## Mg segregated at the Σ5 (310)[001] symmetric tilt grain boundary in fcc Ir, substituting for Ir 0.6 Å from the boundary plane, one solute atom per 0.94 nm²
r²SCAN results
remark: this method missed its lab check
segregation energy relative to a substitutional site in bulk Ir (negative = favorable segregation): 0.29 eV